Computed values

Al5PAs4 (100) surface (Imm2), 6.0 Å film; HSE06+D3(BJ); IP: 5.8 eV
SnSi3 (11-20) surface (P3m1), 6.0 Å film, hydrogen-capped; DFT (PBEsol); IP: 5.1 eV
CuInSSe (Cc), (010) surface, 4.1 Å film; optB88-vdW; IP: 5.5 eV
Sc2SeTeS, ultrathin sheet; DFT (PBEsol) (remark: doubtful); IP: 5.6 eV
cubic diamond (carbon), (110) facet, 5.1 Å film, hydrogen-capped; PBE0@PBE; IP: 4.5 eV
zinc telluride (ZnTe) (P6_3mc), (10-10) facet, 7.4 Å film; HSE06@PBE; IP: 5.6 eV [lab value: ZnTe (phase not stated): ionisation energy = 5.76 eV (photothreshold)]
SnSi2 (Imma), (110) surface, 7.7 Å film, hydrogen-capped; rev-vdW-DF2; IP: 4.9 eV
rock-salt lead monotelluride (001) surface (Fm-3m), 19.7 Å film; DFT-LDA; IP: 5.0 eV [lab value: PbTe (Fm-3m): ionisation energy = 5 eV (photoemission threshold)]
silicon(IV) selenide (SiSe2) (I-42d), (110) facet, 8.0 Å film; AM05; IP: 6.1 eV
Tl2As2TiS6 (P-3), (10-10) surface, 5.7 Å film; DFT (PBE); IP: 4.9 eV
tetragonal strontium tungsten oxide (001) surface, 8.9 Å film; WC; IP: 6.9 eV
Ga3As2Sb (100) surface (I-4m2), 4.2 Å film; BLYP; IP: 4.5 eV
Bi2Te3, sheet; DFT (PBE); IP: 5.3 eV
Mg2Sb2Se3S3, sheet; PBE+D3 (remark: doubtful); IP: 5.9 eV
InGaSe2 (P-3m1), ultrathin sheet, 2 layers; DFT-LDA; IP: 5.7 eV
GaAlSbBi (11-20) surface (R3m), 4.5 Å film; HSE06+D3(BJ); IP: 5.1 eV